Computed values

At the PBEsol level, a neutral Si vacancy (site 3 of 6) in Sn2Si6C7Ge (Cm) (32-atom cell) (remark: doubtful: the cell, or its vacuum, may be too small for this result) shows a DOS within ~0.4 eV of EF of 0.196 states/eV per atom.

According to HSEsol, a phosphorus-for-carbon substitution (next to 3 Hf and 3 Nb) in rhombohedral HfTaNb2C4 (R3m, no. 160) (substitution level 1/16) has a DOS within ~0.4 eV of EF of 0.222 states/eV per atom.

At the SCAN+rVV10 level, a neutral interstitial hydrogen atom in trigonal Ti6GaSn2 (P31m, no. 157) (simulation box of 27 atoms) shows a DOS within ~0.4 eV of EF of 0.784 states/eV per atom.

According to r2SCAN, tetragonal Pd2Cu (I4/mmm, no. 139) has a DOS within ~0.4 eV of EF of 1.065 states/eV per atom.

At the HSE06 level, Ga2Mg5Bi (I4/mmm) (remark: doubtful) shows a DOS within ~0.4 eV of EF of 0.372 states/eV per atom.

According to r2SCAN, a neutral interstitial hydrogen atom in monoclinic Sc4AuSe3 (P2/c, no. 13) (simulation box of 32 atoms) has a DOS within ~0.4 eV of EF of 0.502 states/eV per atom.

According to HISS, a palladium-for-nickel substitution in monoclinic Co2NiB (C2, no. 5) (substitution level 1/8) (remark: doubtful: the run may have ended in a false, metastable or unconverged electronic or spin state) has a DOS within ~0.4 eV of EF of 0.171 states/eV per atom, a spin polarisation of the electronic states near the Fermi level of 13.11 %, a net μ_spin per cell of 31.49 μB and a highest spin moment of any atom of 2.205 μB.

At the AM05 level, tetragonal Ir2CoPt (P4mm, no. 99) shows a DOS within ~0.4 eV of EF of 1.196 states/eV per atom, a spin polarisation of the electronic states near the Fermi level of -14.28 % and a highest spin moment of any atom of 1.429 μB.

At the r2SCAN+SOC level, Zn substituting for In in Mg3Au2In (Pmc21) (1 in 4) shows a DOS within ~0.4 eV of EF of 0.284 states/eV per atom.

At the PBEsol level, an antimony-for-phosphorus substitution (6-fold site) in rhombohedral SrHfP2 (R3m, no. 160) (substitution level 1/14) shows a DOS within ~0.4 eV of EF of 0.225 states/eV per atom.

At the r2SCAN level, PtNiGe2 (P21/m) shows a DOS within ~0.4 eV of EF of 0.335 states/eV per atom.

At the vdW-DF-cx level, tetragonal CrRh8 (I4/mmm, no. 139) shows a DOS within ~0.4 eV of EF of 1.091 states/eV per atom.

At the rVV10 level, hexagonal TaRu3 (P63/mmc, no. 194) shows a DOS within ~0.4 eV of EF of 1.196 states/eV per atom.

According to r2SCAN, a neutral V-on-Pd antisite in V2Pd (Fd-3m) (24-atom cell) has a DOS within ~0.4 eV of EF of 0.868 states/eV per atom.

According to r2SCAN, VCr3Rh20 (Fmm2) has a DOS within ~0.4 eV of EF of 1.123 states/eV per atom and an excess enthalpy over a mechanical mixture of P-62m CrRh5 and P-62m VRh5 of -1.523 meV/atom.

According to mBEEF, a platinum-for-iridium substitution in monoclinic MgIrP (P21/c, no. 14) (25% Pt-doped) has a DOS within ~0.4 eV of EF of 0.243 states/eV per atom.

According to optB88-vdW, monoclinic Ta3Mo3C4N2 (P2, no. 3) has a DOS within ~0.4 eV of EF of 0.351 states/eV per atom.

According to r2SCAN+rVV10, a silicon-for-tin substitution (next to 3 Ge and 1 Sn) in monoclinic ordered Sn0.4Ge0.6 (Cm, no. 8) (substitution level 1/12) has a DOS within ~0.4 eV of EF of 0.064 states/eV per atom.

According to SCAN+rVV10, an antimony-for-silicon substitution in trigonal Y3Ag3Si2Ge (P31m, no. 157) (substitution level 1/6) has a DOS within ~0.4 eV of EF of 0.198 states/eV per atom.

At the PBEsol level, monoclinic Ni2BiSbAs2 (P21, no. 4) shows a DOS within ~0.4 eV of EF of 0.437 states/eV per atom.

At the r2SCAN+rVV10 level, a neutral interstitial nitrogen atom in monoclinic Co3Cu2 (Cm, no. 8) (simulation box of 30 atoms) shows a DOS within ~0.4 eV of EF of 0.740 states/eV per atom, a spin polarisation of the electronic states near the Fermi level of -59.32 % and a highest spin moment of any atom of 1.972 μB.

At the r2SCAN level, a palladium-for-copper substitution (site 2 of 2) in tetragonal Cu3In (I4/mmm, no. 139) (substitution level 1/24) shows a DOS within ~0.4 eV of EF of 0.269 states/eV per atom.

According to r2SCAN+SOC, cubic perovskite BaNbO3 has a DOS within ~0.4 eV of EF of 0.254 states/eV per atom.

At the PBEsol level, Mg2TiPd9 (P4/mmm) shows a DOS within ~0.4 eV of EF of 0.833 states/eV per atom.

According to r2SCAN+SOC, tetragonal La9AlSn2 (P4/mmm, no. 123) has a DOS within ~0.4 eV of EF of 1.153 states/eV per atom.

At the PBEsol level, an aluminum-for-zinc substitution in tetragonal RhPt2Zn4 (I4/mmm, no. 139) (25% Al-doped) shows a DOS within ~0.4 eV of EF of 0.262 states/eV per atom.

At the MS1 level, a neutral barium-site vacancy in hexagonal BaIrGa2 (P63/mmc, no. 194) (simulation box of 32 atoms) shows a DOS within ~0.4 eV of EF of 0.576 states/eV per atom.

At the r2SCAN level, a neutral Zr vacancy (site 2 of 2) in Zr2Ti2CrN5 (I4mm) (50-atom cell) (remark: not the ground state) shows a DOS within ~0.4 eV of EF of 0.300 states/eV per atom, a spin polarisation of the electronic states near the Fermi level of 4.07 % and a highest spin moment of any atom of 2.642 μB.

According to PBEsol, neutral antisite niobium on the titanium sublattice (site 2 of 3) in monoclinic NbTi5C6 (P2/m, no. 10) (simulation box of 24 atoms) has a DOS within ~0.4 eV of EF of 0.250 states/eV per atom.

According to PBEsol, Cu substituting for Ni in Sc3Ni4Ge2Si2 (Immm) (12.5% Cu) has a DOS within ~0.4 eV of EF of 0.503 states/eV per atom.

At the v2-sregTM level, a neutral hafnium-site vacancy (next to 1 Cu and 7 Zn) in monoclinic Hf6CuZn5 (C2/m, no. 12) (simulation box of 24 atoms) shows a DOS within ~0.4 eV of EF of 0.833 states/eV per atom.

According to WC, tetragonal Sc2FeRuCo4C2 (I4/mmm, no. 139) has a DOS within ~0.4 eV of EF of 0.657 states/eV per atom, a spin polarisation of the electronic states near the Fermi level of -22.66 % and a highest spin moment of any atom of 0.644 μB.